First-principles data

the gas-phase dissociative electron attachment e⁻ + GeCl3(O2CH) → GeCl2(O2CH)⁻ (rearranged) + Cl
functional: ωB97M-V//ωB97X-D3(BJ)
remark: not checked against measurements
thermochemical threshold energy at 0 K: -0.21 eV

GaMe3 adsorbed on β-Si3N4(0001) with 6.0 NH2 and 6.0 NH per nm², associative (non-dissociative) adsorption at 0.67 nm⁻²
functional: RPA@PBEsol//r2SCAN+rVV10
remark: not checked against measurements
adsorption energy (negative if bound): -0.89 eV

amorphous In-Zn oxide (In:Zn = 1:1), O atom (neighbours Zn at 1.99 Å (which has 4 O), Zn at 2.02 Å (4 O), Zn at 2.07 Å (4 O), In at 2.11 Å (5 O); 2.87 Å from the defect) at an O vacancy (charge +1; the missing O was bonded to 4 In; nearest metals In at 1.9 Å, In at 2.2 Å, In at 2.7 Å, In at 2.7 Å and Zn at 3.1 Å)
functional: r2SCAN meta-GGA
remark: a learned potential made the glass; it may ionize in a larger cell; this form is never the stable one in HSE06
net s spin on the atom (in its PAW sphere): 0.007 electrons
net p spin on the atom (in its PAW sphere): 0.054 electrons

single As-for-Ti substitution 1.0 Å under the terminating Si plane of C54 TiSi2(111), arsenic atom shifts off its nominal site on relaxing, crystal axes a < b < c
functional: rev-vdW-DF2
remark: the clean surface is partly reconstructed
height of As above the clean surface's top atoms: 0.88 Å
displacement of As from the lattice site: 1.92 Å
distance from As to the nearest Si: 2.40 Å
Bader charge of As: -0.46 e
largest displacement of a host atom: 0.51 Å

one Zn atom on ideal, vacancy-free freestanding monolayer graphene
functional: HSE06+rVV10 on r2SCAN+rVV10 geometries
remark: the same calculation in r2SCAN+rVV10 missed its lab check
binding energy (at its deepest site, against the free atom, positive if bound): 0.15 eV
energy relative to the free atom (at the transition state for passing through): 10.95 eV

ferroelectric LiTaO3 [R3c], Sb on Ta's site
functional: DD-RSH-CAM
transition level above valence band (+1/0): 1.63 eV
transition level below conduction band (+1/0): 4.99 eV
transition level above valence band (0/-2): 5.42 eV
transition level below conduction band (0/-2): 1.20 eV

gaseous WO(OMe), name: methoxooxotungsten
functional: ωB97X-D3(BJ)
zero-point energy: 1.209 eV
lowest harmonic wavenumber: 41 cm-1
highest harmonic wavenumber: 3128 cm-1

amorphous In-Ga-Zn-O (In:Ga:Zn = 2:1:1), O atom (bonded to 2 In and 1 Ga; to 3 In and 1 Ga without the defect; 2.30 Å from the defect) at an O vacancy (charge 0; the missing O was bonded to 2 In and 1 Ga; nearest metals Ga at 1.6 Å, In at 1.9 Å, In at 2.6 Å, Zn at 2.7 Å and Zn at 2.9 Å)
functional: LAK on r2SCAN geometries
remark: such values missed their lab check; a learned potential made the glass; the sign means little, as η is near 1
quadrupole coupling C_Q of ¹⁷O: 3.86 MHz

P substituting for Ru at the Σ5 (310)[001] symmetric tilt grain boundary in RuAl with the CsCl structure, solute coverage of one atom per 0.84 nm²
functional: GGA-PBEsol
remark: not checked against measurements
Rice-Wang change in the work of separation per solute atom (negative if embrittling) (solute at its most stable site on either fracture surface): -1.64 eV

reaction C2* → 2 C* on Mo(110) precovered with 10.7 O per nm², lateral cell area: 1.12 nm²
functional: harmonic transition-state theory on r2SCAN+rVV10//rev-vdW-DF2
remark: the same calculation in rev-vdW-DF2 missed its lab check on clean surfaces' barriers; the layer rearranges into a higher form than its reference, and a lower one may exist; the layer has a lower arrangement that the search missed
log10 of the forward rate constant in s⁻¹ (200 °C): 4.7
log10 of the forward rate constant in s⁻¹ (300 °C): 6.2
log10 of the forward rate constant in s⁻¹ (400 °C): 7.2

OH-terminated disordered RuO2 layer on Ru(0001) at 3.8 OH/nm², modelling native ruthenium oxide, reaction OH* + BuSH → SBu* + H2O (BuSH = butanethiol), in-plane cell area 1.57 nm², pressure of the gas 10 Pa
functional: transition-state theory on rev-vdW-DF2//r2SCAN+rVV10
remark: this method missed its lab check on sticking probabilities; its electronic state is in doubt; one patch of a glass that a learned potential made; other bonds change too
log10 of the net rate per site in s⁻¹, ignoring competing reactions (150 °C): 3.1
log10 of the net rate per site in s⁻¹, ignoring competing reactions (250 °C): 3.7
log10 of the net rate per site in s⁻¹, ignoring competing reactions (350 °C): 3.0
log10 of the net rate per site in s⁻¹, ignoring competing reactions (450 °C): 2.4

amorphous InGaZnO4, O atom (neighbours Ga at 1.97 Å (which has 4 O), Zn at 2.04 Å (4 O), Zn at 2.09 Å (4 O), In at 2.17 Å (4 O); 3.3 Å from the defect) at an O vacancy holding one H (charge 0; as H on metal; the missing O was bonded to 2 In, 1 Ga and 1 Zn; nearest metals Ga at 2.1 Å, In at 2.2 Å, Zn at 2.3 Å, In at 2.3 Å and Zn at 3.3 Å)
functional: LAK on r2SCAN geometries
remark: not checked against measurements; a learned potential made the glass; the structure isn't a minimum in HSE06; it may ionize in a larger cell; this form is never the stable one in HSE06
isotropic ¹⁷O hyperfine coupling: -52.3 MHz
principal ¹⁷O hyperfine value (smallest in size): -43.4 MHz
principal ¹⁷O hyperfine value (middle in size): -43.7 MHz
principal ¹⁷O hyperfine value (largest in size): -69.8 MHz

Pt [Fm-3m], interstitial B at the intrinsic stacking fault on (111)
functional: r2SCAN meta-GGA
Bader charge of B (on the lowest site in the fault): 0.57 e
distance from B to its nearest atom (on the lowest site in the fault): 2.09 Å
Bader charge of B (far from the fault): 0.66 e
distance from B to its nearest atom (far from the fault): 2.076 Å
relaxation volume (far from the fault): 9.2 Å³

gaseous BBr3⁻, doublet, anion of: boron tribromide
functional: ωB97X-D3(BJ)
zero-point energy: 0.133 eV

adlayer of ZrCp on Si-terminated ZrSi2(021) (axes c < a < b), lateral cell area: 1.53 nm²
functional: optB88-vdW//rev-vdW-DF2
remark: not checked against measurements
mean formation energy per adsorbate (0.7 per nm², against Zr(s), CH4(g) and H2(g)): 2.77 eV
mean formation energy per adsorbate (1.3 per nm², against Zr(s), CH4(g) and H2(g)): 2.78 eV
mean formation energy per adsorbate (2.0 per nm², against Zr(s), CH4(g) and H2(g)): 2.86 eV
mean formation energy per adsorbate (2.6 per nm², against Zr(s), CH4(g) and H2(g)): 3.04 eV
mean formation energy per adsorbate (3.3 per nm², against Zr(s), CH4(g) and H2(g)): 3.31 eV
mean formation energy per adsorbate (3.9 per nm², against Zr(s), CH4(g) and H2(g)): 3.53 eV

reaction IrCl3(OH)(g) → IrCl3(g) + OH(g)
functional: r2SCAN-D4//ωB97X-D3(BJ)
remark: not checked against measurements
bond dissociation energy at 0 K: 2.82 eV

addition channel of the gas-phase WO2Cl2 + H2 reaction leading to WH(O)(OH)Cl2
functional: transition-state theory with Eckart tunneling on ωB97M-V//ωB97X-D3(BJ)
remark: not checked against measurements; may be far slower at low pressure
log10 of the rate constant in cm³ molecule⁻¹ s⁻¹ (100 °C, high-pressure limit): -32.5
log10 of the rate constant in cm³ molecule⁻¹ s⁻¹ (200 °C, high-pressure limit): -28.4
log10 of the rate constant in cm³ molecule⁻¹ s⁻¹ (300 °C, high-pressure limit): -25.6
log10 of the rate constant in cm³ molecule⁻¹ s⁻¹ (400 °C, high-pressure limit): -23.5

CH2CNCH adsorbed on Al/Ir-terminated IrAl(110)
functional: r2SCAN+rVV10//rev-vdW-DF2
remark: the same calculation in rev-vdW-DF2 missed its lab check
formation energy (against CH4(g), NH3(g) and H2(g)): 4.57 eV

unsupported (100) thin film of β-phase (C2/m) Ga2O3 with a thickness of 6 cation layers, indexed on a 12.2 × 3.0 × 5.8 Å cell, 2×1 cell, with 2 × (O replaced by 2 F) on each face per 35 Å² cell
functional: r2SCAN on r2SCAN+rVV10 geometries
remark: not checked against measurements
surface energy (mean of both faces, relative to the crystal and free HF and H2O at 0 K): 0.17 J/m²
energy relative to the bulk β (C2/m) phase and free HF and H2O at 0 K: 32.0 meV per cation
energy change from the bare film (per O replaced by 2 F, taking up HF and giving off H2O, negative if favorable): -0.552 eV
magnitude of the difference between its faces' vacuum levels: 0.00 eV

Ge dangling bond (backed by two Ge and one O) with added OH near the interface of Al2O3 on Ge(001), 0.8 Å inside the Ge from interface 1, where its top (001) surface meets Al2O3
functional: HISS
remark: one site in one model; shallow levels aren't counted; a lower structure may be missing; the passivant also bonds to other atoms
stable charge across the gap of Ge: 0.00 e

Al impurity at the Σ9 (221)[1-10] symmetric tilt grain boundary in face-centered cubic Rh, solute on the most highly compressed Rh site, 0.87 nm² of boundary per solute atom
functional: r2SCAN meta-GGA
remark: this method missed its lab check
segregation energy from a substitutional site in bulk Rh (negative if bound): 0.01 eV

the aqueous conversion of [Si(C2H4NO2)(OH)3] (trigonal bipyramidal, singlet, ligand bound by 1 O on N and 1 carbonyl O, protonated at amide N) to [Si(C2H4NO2)(OH)3] (tetrahedral, singlet, ligand bound by 1 O on N, protonated at amide N), ligand, in any protonation state: acetohydroxamate
functional: ωB97M-V/SMD//B3LYP-D4 with no outer waters
remark: not checked against measurements
standard Gibbs energy change at 25 °C: 6.9 kJ/mol

hydroxylated α-Al2O3(0001), with 15.3 bridging OH per nm², band of the bend of OH bonded to two Al (the 2nd highest in wavenumber of 3 such; one mode per cell) at the reacting site before the step O-H* + HfCl4 → O-HfCl3* + HCl, 1.4 nm² cell
functional: rev-vdW-DF2
remark: not checked against measurements; less sure, as it couples to atoms that were held
infrared intensity (per cell, field normal to the surface): 0.0 km/mol

cadmium(II) selenide [#186], I2 stacking fault on (0001), repeat distance 50 Å
functional: r2SCAN meta-GGA
remark: not checked against measurements
calculated band gap narrowing: 0.015 eV
valence band edge relative to the perfect crystal's: 0.002 eV
conduction band edge relative to the perfect crystal's: -0.013 eV

atomic O adsorbed on fluorinated bixbyite Y2O3(111), with 9.3 F per nm², coverage 0.52 per nm²
functional: r2SCAN+rVV10
remark: one of several forms of this termination
deformation energy of the surface: 0.45 eV
interaction energy of the deformed adsorbate and surface: -2.91 eV
nonlocal dispersion term of the adsorption energy: -0.09 eV
zero-point energy change on adsorption: 0.08 eV
highest harmonic wavenumber of the adsorbate: 963 cm-1

substitutional P on Al sites at the Σ5 (210)[001] STGB in L1₂ Al3Sc, number of solute atoms per unit GB area = 0.89 nm⁻²
functional: r2SCAN meta-GGA
remark: not checked against measurements
segregation energy from the same sort of site in bulk Al3Sc (negative if bound) (most stable site): -0.97 eV

atomic H adsorbed on Ru(0001) precovered with 1.3 PhEt per nm², 1.59 nm² cell, PhEt: ethylbenzene
functional: rev-vdW-DF2
net Bader charge on the adsorbate: -0.27 e
work function change on adsorption: -0.01 eV
highest harmonic wavenumber of the adsorbate: 1099 cm-1

SiH4 adsorbed on Si0.5Ge0.5(100), with OH on each dimer's Si and H on its Ge, on alternate sides of the row, coverage 0.82 per nm², intact
functional: RPA@PBEsol//r2SCAN+rVV10
remark: not checked against measurements; one random arrangement of the alloy
adsorption energy (negative if bound): -0.22 eV

the aqueous oxidation of the Al-Sb bond of Al(OH)2(H2O)-SbH2 (a cluster model of AlSb) by Br2, 3 further explicit waters, etchant at 1 mol/L, one-step oxidation
functional: PBE0-D3(BJ)/SMD//B3LYP-D4
remark: this method missed its lab check; includes the metal's uptake of water; the metal may hold too few waters
Gibbs energy of the reactant complex relative to the separated reactants (25 °C): -2.4 kJ/mol
Gibbs energy of the transition state relative to the separated reactants (Sb-Br forms, Al-Sb breaks and Br-Br breaks, 25 °C): 29.9 kJ/mol
Gibbs energy of the product complex relative to the separated reactants (25 °C): -332.5 kJ/mol

clean NiAl(110), surface Ni atom (bonded to 6 Al and 4 Ni, and to C of the adsorbate; 0.1 Å above the adsorbate-free surface's top heavy atom) beside intact adsorbed Co(CO)3(NO), surface coverage 1.08 nm⁻²
functional: r2SCAN+rVV10
shortest bond length Ni-Al: 2.42 Å
longest bond length Ni-Al: 2.66 Å
shortest bond length Ni-Ni: 2.77 Å
longest bond length Ni-Ni: 3.00 Å
bond length Ni-C (to the adsorbate): 1.89 Å

isolated system of one neutral oxygen atom and one neutral molybdenum atom, different orbitals for different spins, lowest state found
functional: scalar-relativistic CCSD(T)
remark: unlike r2SCAN's
net number of unpaired spins (1.5 Å apart): 2

free-standing (001) slab of polar orthorhombic (Pca21) Hf0.5Zr0.5O2 with 3 cation layers, c as the polar axis, Hf and Zr alternating plane by plane, 26 Å² slab cell with 1 × (F replacing O on its negative face plus F⁻ added on its positive face)
functional: r2SCAN+rVV10
remark: not checked against measurements
mean bond length of F bound to 2 cations (at the polarization's positive face): 2.25 Å
mean Bader charge of F bound to 2 cations (at the polarization's positive face): -0.78 e
mean bond length of O bound to 2 cations (at the polarization's positive face): 2.01 Å
mean Bader charge of O bound to 2 cations (at the polarization's positive face): -1.29 e
mean bond length of O bound to 3 cations (at the polarization's positive face): 2.15 Å
mean Bader charge of O bound to 3 cations (at the polarization's positive face): -1.26 e